[DFT-PBEsol] tetragonal Na2HF (P4/mmm, #123): incompressibility = 36 GPa
[DFT-PBEsol] Nb (Im-3m): incompressibility = 183 GPa; vs experimental value: bulk modulus 173.03 GPa (low-temperature limit)
[SevenNet-0 (machine-learned potential)] VMo2GeSi5 (Cm): incompressibility = 188 GPa
[MACE-MPA-0 (machine-learned potential)] orthorhombic Ti2NbCN2 (Imm2, #44): incompressibility = 275 GPa
[PET-OMat-S (machine-learned potential)] rhombohedral Pb4Sn4S4Te3Se (R3m, #160): incompressibility = 34 GPa
[PET-OMat-S+D3(BJ) (machine-learned potential)] monoclinic Cd3HgSeTe3 (Cm, #8): incompressibility = 41 GPa
[Stillinger-Weber (force field)] rhombohedral Cd3HgZn4Se8 (R3m, #160): incompressibility = 60 GPa
[SevenNet-0 (machine-learned potential)] rhombohedral Zn3S2Te (R3, #146): incompressibility = 56 GPa
[DFT-PBE] monoclinic TaNbGa6 (C2/m, #12): incompressibility = 128 GPa
[Stillinger-Weber (force field)] Cd6SeSTe4 (P3): incompressibility = 47 GPa
[DFT-PBEsol] rhombohedral ScGaAl2O6 (R3, #146): incompressibility = 211 GPa
[PET-OMAD-S (machine-learned potential)] monoclinic Mg3Cd5Hg2S2Se8 (Pm, #6): incompressibility = 51 GPa
[MACE-MPA-0 (machine-learned potential)] tetragonal TaNbRu2 (P4/mmm, #123): incompressibility = 202 GPa
[GFN1-xTB (tight binding)] triclinic Al7P3Sb2As2 (P1, #1): incompressibility = 70 GPa
[GFN1-xTB (tight binding)] monoclinic TaMo3S5Se3 (Pm, #6): incompressibility = 54 GPa
[DFT-PBE] trigonal BaNbSbO6 (P312, #149): incompressibility = 83 GPa